First-principles data

When cotunnite-type CaF2 is calculated with PBE+D3(BJ) (remark: doubtful: it includes the strain energy of another functional's geometry), the formation energy is -3.96 eV/atom. Measurements on CaF2 (Fm-3m) find a formation enthalpy of -1219.6 kJ/mol.

We ran PBE on Al5Cr [P6322] (-1.5% (0001) biaxial strain) and found that its mean atomic volume is 14.4 Å³/atom.